Calculated properties

Al₄Sr (space group I4/mmm, no. 139) by TPSS (remark: doubtful: it includes the strain energy of another functional's geometry) → formation enthalpy -0.19 eV per atom
PdIn (space group P63/mmc), on the lattice of AuIn by SevenNet-0 (machine-learned potential) → min. optical phonon freq. at Γ (imag. as negative) 54.34 cm-1
MoNb₅ (space group Cmmm, no. 65), uniaxial strain ε = -3.6% along [010] by LDA (VWN) → DOS near EF (about ±0.2 eV) 1.199 states/eV per atom
TaNiCoCu3 (space group R3m) by r²SCAN → ρ 11.23 g/cc, mean nearest-neighbour distance 2.446 Å, cell parameter a 4.639 Å, c-axis lattice parameter 11.65 Å, average nearest-neighbor distance around Cu (CN = 6) 2.332 Å, average nearest-neighbor distance around Co (CN = 6) 2.358 Å
BSeCl (space group Amm2, no. 38), +2% uniaxial deformation along [010], cell otherwise fixed by PET-OMAD-S+D3(BJ) (machine-learned potential) (remark: doubtful: it relaxed to a cell whose proportions differ from the given one's by over 8%; without LO-TO splitting) → highest-frequency Γ mode without LO–TO splitting 990 cm-1
Cd₃Be₂STe₄ (space group Imm2, no. 44) by PBEsol (remark: doubtful) → orientationally averaged electronic relative permittivity εr,∞ 8.285, mean long-wavelength refractive index 2.878
Cu₃Au₃Ti₂ZrHf₃ (space group Cmm2, no. 35) by r²SCAN (remark: without LO-TO splitting) → highest-frequency Γ mode without LO–TO splitting 252 cm-1
V₂MgS₆ (space group C2/m, no. 12), ε_biax = -3% in the (001) plane by HSE06 → computed VBM–CBM gap 1.43 eV
MgAg2SnSe4 (space group P-42m), +3% uniaxial strain along [001] by HSE06 → computed Eg^dir 0.982 eV, E(ε) − E(0) 2.225 meV atom⁻¹, uniaxial normal stress (compression negative) 0.894 GPa
HgMg2S2Se (space group R3m) by PBEsol → elastic Debye temperature θD 215.6 K
Ni₃Mo (space group Pmmm, no. 47) by LDA → DOS near EF (about ±0.2 eV) 1.060 states/eV per atom, Fermi velocity averaged over the Fermi surface 2.872 10⁵ m/s
half-Heusler CaLiP (space group F-43m, no. 216) by PET-OMAD-S (machine-learned potential) → bulk modulus B 45 GPa
PbTe (space group P63/mmc) by PET-OMAD-S (machine-learned potential) → bulk modulus B 37 GPa; vs measured: PbTe (Fm-3m): bulk modulus 40.1 GPa
ZnSiP₂ (space group P-4m2, no. 115) by HSE06 → computed Eg^dir 1.494 eV; vs measured: ZnSiP2 (chalcopyrite, I-42d): smallest direct gap 2.96 eV (298 K, at Gamma)
Ga₂AlZn₃Y₆ (space group Immm, no. 71), uniaxial strain ε = +2.4% along [001] by PBEsol (remark: without LO-TO splitting) → highest-frequency Γ mode without LO–TO splitting 262 cm-1
Pt₂LaMgP₂ (space group P-3m1, no. 164), keeping the MgLaNi₂P₂ lattice by PET-OMat-S (machine-learned potential) → min. optical phonon freq. at Γ (imag. as negative) 89.55 cm-1